First-principles data

| Formula | Symmetry | Functional | Average bond length from F to its 2 closest atoms [angstrom] |
|---|---|---|---|
| I4BrF3 | Imm2 | r²SCAN+D3(BJ) | 2.190 |